DFT results

amorphous In-Ga oxide (In:Ga = 1:1), Ga atom (bonded to 4 O; 3.98 Å from the defect) at an O vacancy holding one H (charge +1; as H on metal; the missing O was bonded to 2 In and 1 Ga; nearest metals Ga at 1.7 Å, In at 2.1 Å, In at 2.8 Å, Ga at 3.1 Å and Ga at 3.2 Å); LAK on r2SCAN geometries (remark: such values missed their lab check; a learned potential made the glass); ⁷¹Ga quadrupole coupling constant (C_Q) -9.4 MHz
amorphous In-Ga-Zn oxide (In:Ga:Zn = 4:1:1), Ga atom (bonded to 4 O; 3.00 Å from the defect) at interstitial H (charge -1; as H on metal; nearest metals In at 1.8 Å, In at 2.0 Å, In at 2.9 Å, In at 3.0 Å and Ga at 3.0 Å); r2SCAN meta-GGA (remark: such values missed their lab check; a learned potential made the glass; usually not the lowest form at this charge); ⁷¹Ga quadrupole coupling constant (C_Q) 16.9 MHz; quadrupole asymmetry parameter η 0.59